DFT results

cubic Cs2RbIrCl6 (Fm-3m) was studied in PBEsol, where its E_form equals -1.46 eV/atom.

Within r²SCAN, orthorhombic LaZn2GaGe (Imm2) is found to have an E_form of -0.53 eV/atom.

Within HSE06, LaInS2 (R-3m) is found to have an E_form of -1.57 eV/atom.

tetragonal LaRuSn (P4/nmm) was studied in BEEF-vdW, where its E_form equals -0.53 eV/atom.

orthorhombic Au3Pd2 (Immm) was studied in HSE06, where its E_form equals -0.14 eV/atom.

Within r2SCAN+D4, orthorhombic Ga3Al2AsSb4 (Imm2) (remark: doubtful: it includes the strain energy of another functional's geometry) is found to have an E_form of -0.26 eV/atom.

Within HSE06, tetragonal Mg2Pt4Pd2B (I4/mmm) (remark: doubtful: it includes the strain energy of another functional's geometry) is found to have an E_form of -0.80 eV/atom.

orthorhombic ZnSn2O5 (Cmcm) was studied in HSE06, where its E_form equals -1.58 eV/atom.